According to r2SCAN meta-GGA, Cu3Si (Pm-3m) has a plasma frequency of 8.33 eV, a rms Fermi velocity of 10.7 ×10⁵ m/s and a resistivity times mean free path of 7.77 ×10⁻¹⁶ Ω m². At the r2SCAN meta-GGA level, tetragonal Fe2IrSi (P4mm) shows a wavelength (dip in reflectance) of 450 nm and a reflectance (dip in reflectance) of 47 %.